Calculated properties

[CCSD(T)//ωB97X-D3(BJ)] gas-phase dissociative electron attachment e⁻ + GaMe2I → GaMeI + CH3⁻ (remark: not checked against measurements): thermochemical threshold energy at 0 K = 3.11 eV